DFT results

GaAlAs2 (P-4m2) with Cd on 3.12% of the Ga sites (3.4×10²⁰ cm⁻³), ordered alloy, periodic array of neutral dopants, at the undoped r2SCAN lattice, no spin-orbit coupling by DFT (r2SCAN) (remark: not checked against measurements) → calculated host Eg without dopants 1.448 eV
InP (F-43m) with Hg on 6.25% of the In sites (1.2×10²¹ cm⁻³), periodic array of neutral dopants, at the undoped r2SCAN+rVV10 lattice, no spin-orbit coupling by TASK on r2SCAN geometries (remark: not checked against measurements) → calculated host Eg without dopants 1.814 eV
oxygen-doped germanium (Fd-3m) with a substitutional dopant concentration of 6.8×10²⁰ cm⁻³ (1.56 at.%), periodic array of neutral dopants, at the undoped r2SCAN lattice, site symmetry mm2, no spin-orbit coupling, conduction band edge taken at L by DFT (r2SCAN) (remark: not checked against measurements; the band edge that is followed isn't the host's outermost in this method) → calculated host Eg without dopants 0.448 eV
GaSb (F-43m) with Se on 3.12% of the Sb sites (5.5×10²⁰ cm⁻³), periodic array of neutral dopants, at the undoped r2SCAN+rVV10 lattice, no spin-orbit coupling by DFT (r2SCAN) (remark: not checked against measurements) → calculated host Eg without dopants 0.506 eV
InGaZnO4 (R3m) with Re on 11.1% of the In sites (1.4×10²¹ cm⁻³), crystal with Ga and Zn in separate layers, periodic array of neutral dopants, at the undoped r2SCAN lattice, no spin-orbit coupling by LAK on r2SCAN geometries (remark: not checked against measurements) → calculated host Eg without dopants 1.981 eV
Zn2SnO4 (P4122) with Ta on 12.5% of the Zn sites (3.1×10²¹ cm⁻³), periodic array of neutral dopants, site beside 6 O, at the undoped r2SCAN lattice, site symmetry 1, no spin-orbit coupling by HSE06 on r2SCAN geometries (remark: not checked against measurements) → calculated host Eg without dopants 3.228 eV, calculated HOMO–LUMO gap of the doped supercell over the sampled k-points 0.433 eV
β-Ga2O3 (C2/m) with Bi on 8.33% of the Ga sites (3.2×10²¹ cm⁻³), periodic array of neutral dopants, site beside 6 O, at the undoped r2SCAN lattice, no spin-orbit coupling by LAK on r2SCAN geometries (remark: not checked against measurements) → calculated host Eg without dopants 3.246 eV, calculated HOMO–LUMO gap of the doped supercell over the sampled k-points 2.523 eV
Cd-doped Si3Ge (P-4m2, 6.25% of Ge sites substituted, 7.5×10²⁰ cm⁻³), non-SOC calculation, ordered alloy host at its undoped r2SCAN lattice constants, periodic neutral impurity array by HSE06 on r2SCAN geometries (remark: not checked against measurements) → calculated host Eg without dopants 0.908 eV
SiGe (F-43m) with Cd on 3.12% of the Ge sites (7.3×10²⁰ cm⁻³), ordered alloy, periodic array of neutral dopants, at the undoped r2SCAN lattice, no spin-orbit coupling by TASK on r2SCAN geometries (remark: not checked against measurements) → calculated host Eg without dopants 1.105 eV
crystalline ZnSe (F-43m) containing 6.25 Ga_Zn impurities per hundred Zn sites (1.4×10²¹ cm⁻³), periodically repeated neutral dopants, lattice constants fixed at the undoped r2SCAN values, no SOC by HSE06 on r2SCAN geometries (remark: not checked against measurements) → calculated host Eg without dopants 2.377 eV
orthorhombic Pmc2₁ MgZnO2 with Si at 2.6×10²¹ cm⁻³ on 12.5% of Zn sites, ordered alloy host, neutral dopants in a periodic supercell, lattice fixed at undoped r2SCAN values, Cs site, without spin-orbit coupling by LAK on r2SCAN geometries (remark: not checked against measurements) → calculated host Eg without dopants 2.852 eV